{"formula": "Pb11In6SnTe12I6", "sg": "P2", "case": "(33-1) surface", "xc": "r2SCAN+rVV10", "surface energy [J/m²]": 0.32}
{"formula": "Co10GeB3", "sg": "Fm-3m", "case": "(111)-oriented surface", "xc": "DFT-r2SCAN", "surface energy [J/m²]": 2.17}
{"formula": "Si2ON2", "sg": "Imm2", "case": "(110)-oriented surface", "xc": "DFT-r2SCAN", "surface energy [J/m²]": 2.22}
{"formula": "In7SiCAs7S32", "sg": "P1", "case": "(1-11) surface", "xc": "r2SCAN+rVV10", "surface energy [J/m²]": 0.44}
{"formula": "NaSrSbO4", "sg": "P2_1/c", "case": "(100)-oriented surface", "xc": "DFT-r2SCAN", "surface energy [J/m²]": 0.86}
{"formula": "GeSi4C5", "sg": "P63mc", "case": "(20-21) surface", "xc": "r2SCAN+rVV10", "remark": "may be polar", "surface energy [J/m²]": 2.89}
{"formula": "B3C26N3", "sg": "R3m", "case": "(01-12)-oriented surface", "xc": "r2SCAN+D4", "remark": "may be polar", "surface energy [J/m²]": 2.98}
{"formula": "Na3SbO", "sg": "Cm", "case": "(010)-oriented surface", "xc": "r2SCAN+rVV10", "surface energy [J/m²]": 0.51}